Computed values

At the r²SCAN+rVV10 level, a (100) slab of Ni2Si (space group P4/nmm) (8.5-Å-thick slab) shows an electronic DOS in a window of about ±0.2 eV centered on the Fermi energy of 0.343 states/eV per atom.